First-principles data

* monoclinic Sr₂BiSbO₆ (P2₁/c, No. 14): r2SCAN mean atomic volume 14.7 A^3/atom